First-principles data

1. gas-phase reaction [Ge(OMe)2]2 → 2 Ge(OMe)2: CCSD(T)//PBE0-D3(BJ) (remark: not checked against measurements) 298 K dissociation enthalpy 105.7 kJ mol⁻¹
2. Al(acac)(CH3)2 on the Mo(111) surface, acac: acetylacetonate: detailed balance with unit sticking on optB88-vdW//rev-vdW-DF2 (remark: the same calculation in rev-vdW-DF2 missed its lab check on binding energies) log10 of the rate constant for desorption in s⁻¹ at 200 °C -11.4, log10 of the rate constant for desorption in s⁻¹ at 300 °C -5.9, log10 of the rate constant for desorption in s⁻¹ at 400 °C -2.1
3. gaseous ScCl(NCO), name: chloro(isocyanato)scandium: ωB97M-V//ωB97X-D3(BJ) (remark: not checked against measurements) adiabatic ionization energy 6.90 eV
4. gaseous Mn(CO), name: carbonylmanganese: ωB97M-V//ωB97X-D3(BJ) multiplicity of the electronic ground state 6
5. a-TiO2 (4.1 OH/nm²), H2 adsorbed on a full inhibitor layer of 3-hexyne (bound by hexyne + H* → C6H11*; 2.7 per nm²), 1.46 nm² of surface per supercell: r2SCAN+rVV10 (remark: one patch of a glass that a learned potential made) closest approach of the molecule's H to any surface C atom 2.87 Å, net QTAIM (Bader) charge of the adsorbed species -0.01 e
6. bare Ru(0001), reaction Ru(EtCp)2 → C14H17Ru* + H* (by C-H scission; Ru(EtCp)2 = bis(ethylcyclopentadienyl)ruthenium) at a full inhibitor layer of bis(dimethylamino)dimethylsilane (bound by SiMe2(NMe2)2 → SiC6H17N2* + ½ H2; 1.9 per nm²), 1.57 nm² cell, gas at 10 Pa: transition-state theory on r2SCAN+rVV10 (remark: not checked against measurements; an unconfirmed saddle; assumes that the H is carried off; the inhibitors move aside, over an unknown barrier; with estimated vibrations) log10 of the net turnover frequency in s⁻¹ at 150 °C, neglecting competing reactions -0.6, log10 of the net turnover frequency in s⁻¹ at 250 °C, neglecting competing reactions -0.8, log10 of the net turnover frequency in s⁻¹ at 350 °C, neglecting competing reactions -0.9
7. single W vacancy in a freestanding 2H-WSe2 monolayer: HSE06 (remark: a charge is only barely stable) maximum stable charge state 1 e, stable charge state, min. -2 e
8. polar Pca2₁ phase of Hf0.5Zr0.5O2 with 6.25 cat.% Ge, zero pressure, one Hf15Zr15Ge2O64 SQS: r2SCAN+rVV10 (remark: not checked against measurements; uncertain, as one strain is very soft) K_VRH 197 GPa, shear modulus G (VRH) 99 GPa